DFT results

With GGA-PBEsol, we obtain for an ultrathin sheet of ordered AlSe0.5S0.5 a thickness between the outermost atoms of 4.837 Å, a lattice parameter a of 3.629 Å and an average of the 4 shortest interatomic distances from the Al site of 2.431 Å.
Calculations on a sheet of Mg2H2O3 (+1.5% biaxial strain in its plane) with GGA-PBEsol yield a thickness between the outermost atoms of 6.409 Å, a minimum first-shell distance around O of 0.968 Å and a longest O–X distance (X = first-shell neighbor) of 2.165 Å.
Calculations on an ultrathin sheet of H2CdO2 (-2% biaxial strain in its plane) with GGA-PBEsol yield a thickness between the outermost atoms of 4.197 Å, a minimum first-shell distance around Cd of 2.287 Å and a longest Cd–X distance (X = first-shell neighbor) of 2.287 Å.
Calculations on an ultrathin sheet of Fe2PCl (+1% uniaxial strain along a shortest lattice vector, other dimensions held) with GGA-PBEsol yield a thickness between the outermost atoms of 3.133 Å and a longest Fe–X distance (X = first-shell neighbor) of 2.425 Å.
With GGA-PBE, we obtain for an ultrathin sheet of CaH4ZnO4 (+0.5% biaxial strain in its plane) a thickness between the outermost atoms of 4.107 Å, a minimum first-shell distance around H of 0.968 Å and a longest H–X distance (X = first-shell neighbor) of 0.970 Å.
Calculations on an ultrathin sheet of Na2H6SnSe6 with GGA-PBEsol yield a thickness between the outermost atoms of 5.055 Å, a lattice parameter a of 7.630 Å and an avg. 1NN shell distance (Se site) of 1.483 Å.
With LDA, we obtain for an ultrathin sheet of GeSc2S4 (remark: doubtful) a thickness between the outermost atoms of 9.513 Å.
With r²SCAN, we obtain for a sheet of H4MgCdO4 (+4% biaxial strain in its plane) a thickness between the outermost atoms of 3.984 Å, a minimum first-shell distance around O of 0.962 Å and a longest O–X distance (X = first-shell neighbor) of 0.963 Å.
With GGA-PBEsol, we obtain for a sheet of WMoO6 (+2.4% biaxial strain in its plane) a thickness between the outermost atoms of 6.136 Å.
Calculations on an ultrathin sheet of ordered TiSe0.25S1.75 (+1.5% uniaxial strain along a shortest lattice vector) with GGA-PBEsol yield a thickness between the outermost atoms of 3.036 Å.